DFT results

crystal & space group & system & method & remark & result \\
\hline
cobalt aluminide & Pm-3m & random distribution of interstitial oxygen, defect-to-lattice-site ratio 11.8:100, initial spin moments aligned parallel & r2SCAN on PBEsol geometries & some moments ended antiparallel, which may not be the lowest order; the interstitials may not be on their most stable site; not fully relaxed; this functional tends to overestimate metals' moments & mean absolute value of the on-site magnetic moments m$_{i}$ 0.26 μB; largest absolute magnetic moment on any atom 1.45 μB \\
cobalt & P6$_{3}$/mmc & random distribution of interstitial boron, defect-to-lattice-site ratio 3.1:100, initial spin moments aligned parallel & DFT (PBEsol) & - & mean absolute value of the on-site magnetic moments m$_{i}$ 1.49 μB; largest absolute magnetic moment on any atom 1.64 μB \\
Co2Si & Pnma & randomly placed Co vacancies, 6.2 per 100 lattice sites, or 9% of the Co sites, begun with parallel moments & r2SCAN on PBEsol geometries & any ferromagnetism of this host is weak, and may not be real; this functional tends to overestimate metals' moments & mean absolute value of the on-site magnetic moments m$_{i}$ 0.46 μB; largest absolute magnetic moment on any atom 1.20 μB \\
a-Ni$_{72}$Al$_{18}$N$_{10}$ & - & melt-quench amorphous model, starting magnetic order ferromagnetic & r2SCAN on PBEsol geometries & this functional tends to overestimate metals' moments; a learned potential made the glass & average atomic moment magnitude 0.07 μB; maximum absolute atomic magnetic moment 0.56 μB \\
titanium trialuminide & I4/mmm & atomic site-swapping disorder, D0₂₂ structure, antisite disorder with LRO S = 0.75 (1 ordered, 0 random), initial magnetic moments parallel & r2SCAN on PBEsol geometries & this functional tends to overestimate metals' moments; relaxed without spin & mean absolute value of the on-site magnetic moments m$_{i}$ 0.01 μB; largest absolute magnetic moment on any atom 0.44 μB \\
OsAl & Pm-3m & antisite disorder, long-range order parameter 0.00, where 1 is ordered and 0 random, begun with parallel moments & r2SCAN on PBEsol geometries & the lattice partly rebuilt itself on relaxing; a cell changed shape, which a film might not allow; this functional tends to overestimate metals' moments; relaxed without spin & mean absolute value of the on-site magnetic moments m$_{i}$ 0.00 μB; largest absolute magnetic moment on any atom 0.07 μB \\